At the DFT (LDA) level, gray selenium (Se) (-2.4% biaxial strain in the (10-10) plane) shows a calculated band-gap energy of 0.47 eV. In the lab, unstrained Se (P3121) shows a band gap of 1.86 eV.
At the SCAN level, Hf<sub>2</sub>Si<sub>2</sub>SeS (P4mm) shows a softest optical mode frequency at q = 0 (negative if unstable) of 94.94 cm^-1.
At the rigid-ion Morse (force field) level, SnGeSi<sub>2</sub>O<sub>8</sub> (Cmm2) shows a softest optical mode frequency at q = 0 (negative if unstable) of -47.60 cm^-1.
At the PW91 level, β′-ZnAg (+1.5% shear strain between [001] and [110]) shows a density of states within about 0.2 eV of the Fermi energy of 0.243 states/eV per atom and a Fermi-surface average of v<sub>F</sub> of 14.17 10⁵ m/s.
According to SevenNet-0 (machine-learned potential), tausonite (TiSrO<sub>3</sub>) has a polycrystalline shear modulus in the Voigt-Reuss-Hill approximation of 98.94 GPa, a Hill Young's modulus E<sub>H</sub> of 247.8 GPa, a C<sub>11</sub> of 302.2 GPa, a C<sub>12</sub> of 99.18 GPa, a C<sub>44</sub> of 97.28 GPa and a Poisson's ratio (Voigt–Reuss–Hill average) of 0.252. Experiment gives it a shear modulus of 116.78 GPa (perovskite, cubic, 298 K, Hill average of single-crystal constants, ultrasonic pulse), a Young's modulus of 267 GPa, a C11 of 319 GPa (cubic perovskite, 298 K), a C12 of 100.64 GPa (cubic, single crystal, 298 K), a C44 of 124 GPa (single crystal) and a Poisson's ratio of 0.23.
According to WC, cubic AlLaO<sub>3</sub> (+3% uniaxial strain along [110], other dimensions held) has a conduction-band effective mass of 0.57 m_0.
At the DFT-PBE level, AgBS<sub>2</sub> (R3m) shows an E<sub>form</sub> of 0.04 eV atom⁻¹.
According to SevenNet-0 (machine-learned potential), ordered AlP<sub>0.5</sub>As<sub>0.5</sub> (P3m1) (-4.5% biaxial strain in the (11-20) plane) has an energy relative to the unstrained structure of 36.02 meV/atom and a mean biaxial stress (tension positive) of -5.646 GPa.
At the DFT-PBEsol level, TiHf<sub>2</sub>N<sub>3</sub> (C2/m) shows a density of states within about 0.4 eV of the Fermi energy of 0.339 states/eV per atom.
At the DFT-r2SCAN level, InAlO<sub>3</sub> (R-3c) (remark: doubtful) shows a harmonic mean of the directional hole effective masses of 5.663 m_0.
At the HSE06@PBE level, rhombohedral AlF<sub>3</sub> (+0.75% shear strain between [1-100] and [11-20]) shows a calculated smallest valence-to-conduction band gap at the same k-point of 10.24 eV. Experimentally, unstrained AlF3 (R-3c) has a band gap of 11.0 eV (approximate value).
According to WC, GaFe<sub>3</sub>B (Pm-3m) (on the lattice of Fe3GaN) has a magnetic moment per atom of 0.79 μB per atom.